NbVO5 (Cm), (010) surface, 7.5 Å film by LDA -> valence band maximum below the vacuum level 7.36 eV